KNa$_{2}$PO$_{3}$S (Cm) by r2SCAN+D3(BJ) => ⟨ε$_{∞}$⟩ 2.644, long-wavelength refractive index n$_{∞}$ averaged over polarisation directions 1.626
TiPdIrAu (I-4m2) by DFT-PBEsol => bulk resistivity at room temperature 16.5 μΩ-cm
NbRuPt$_{2}$ (P4/mmm) by DFT-HSE06 => density of states within about 0.2 eV of the Fermi energy 0.513 states/eV per atom, average v$_{F}$ 4.663 10⁵ m/s
Cs$_{2}$SnF$_{6}$ (P$\bar{3}$m1) by WC => calculated energy band gap 5.72 eV
α-PbO2-type SnO$_{2}$ (Pbcn), under biaxial strain of +0.8% in the (001) plane by rigid-ion Morse (force field) => total energy per atom referenced to zero strain 1.784 meV per atom, average in-plane stress (σ$_{xx}$ + σ$_{yy}$)/2 (tensile > 0) 2.971 GPa
SrNi$_{2}$Si$_{2}$ (I4/mmm), under biaxial strain of -3.6% in the (001) plane by PBEsol+DMFT => maximum long-time d-shell magnetic moment in the paramagnetic phase 0.055 μB, max. instantaneous d moment 0.972 μB, QP mass enhancement 1.144
Ba3Sr2N2S2 (Cm) by DFT-PBEsol (remark: doubtful) => static dielectric constant ε$_{0}$ 21.9
BaSrAl$_{4}$S$_{4}$Se$_{4}$ (C222) by DFT-HSE06 => maximum zone-centre vibrational frequency of the computational cell 486.6 cm-1, mixing energy relative to BaAl$_{2}$S$_{2}$Se$_{2}$ and SrAl$_{2}$S$_{2}$Se$_{2}$ in the Cccm structure 2.344 meV per atom